According to DFT-HSE06, Zn2SeS (space group P3m1) (uniaxial [11-20] strain of +2%, laterally clamped) has a calculated bandgap energy of 2.6 eV.